Simulation summary

C15H7NO3S in P-1, No. 2
functional: hybrid DFT (HSE06)
calculated band gap E_g: 2.5 eV

ScPd3Ga2 in P-3m1, No. 164
functional: DFT (r2SCAN)
calculated band gap E_g: 0.0 eV

Y2PtAuAl4 in Amm2, No. 38
functional: DFT (r2SCAN)
calculated band gap E_g: 0.0 eV

K4ZnBi2 in C2221
functional: hybrid DFT (HSE06)
calculated band gap E_g: 1.0 eV